Simulation summary

r2SCAN gives Cr4C3N (30-31) (P-6m2) (no spin) an E_surf of 3.50 J/m2.
r²SCAN+rVV10 gives InGeAsS (P3m1) a modulus of rigidity (G) of 21 GPa and a modulus of elasticity of 51 GPa.
HSE06+D3 predicts that zincblende beryllium telluride has a theoretical Eg (direct) of 4.42 eV, a density of 5.33 g cm⁻³ and a signed distance to the hull of all other phases (positive above) of -451 meV per atom. In experiments on it, the smallest direct gap is 4.2 eV and the density is 5.09 g/cm³ (zincblende, calculated (X-ray) density).
HSE06 gives SrO2 (Cmce) a theoretical Eg (direct) of 5.44 eV.
r²SCANh, of the electrons alone, at long wavelengths predicts that Ga4GeSe4 (I-4) has a refractive index anisotropy (Δn) of 0.035 and a refr. index of 2.793.
r2SCAN predicts that Ta2Au3Cu3Se8 (R3m) (temperature: 300) has a four-phonon contribution to the total scattering rate of heat-carrying phonons at 300 K (BTE, r2SCAN) of 38.2 % and a thermal-conductivity-weighted median phonon mean free path at 300 K from r2SCAN BTE calculations of 11.6 nm.
r²SCAN+rVV10 predicts that In2IrRh (Fm-3m) has a density of 13.27 g cm⁻³, a signed distance to the hull of all other phases (positive above) of 39 meV per atom, a cohesive energy Ec of 5.02 eV/atom and a density of states at the Fermi level of 0.56 per eV per atom.
r²SCAN+rVV10 gives TlPtZrLi (F-43m) a density of 11.88 g cm⁻³ and a cohesive energy Ec of 4.67 eV/atom.